Simulation summary

With DFT (r2SCAN), we obtain for a Cu3 S1 Te3 V1(11-20) slab [R3m, No. 160] (Te (out of CuTe) termination above Cu (out of CuTe) and CuVTeS, from the bulk band edges) an IP of 4.40 eV.
Calculations on a C26H22Bi2Br6S4(-113) slab [P-1, No. 2] (H termination above H2S, from the bulk band edges) with r2SCAN+rVV10 yield an IP of 5.90 eV.
Calculations on a double perovskite strontium copper tellurate(100) slab (2 O termination above Sr2CuTeO2, from the bulk band edges) with hybrid DFT (HSE06) yield an IP of 7.29 eV.
Calculations on the (001) surface of Li2La2Ti3O10 [I4/mmm] (ending in half a plane of Li over O, from the bulk band edges) with DFT (r2SCAN) yield an IP of 5.69 eV.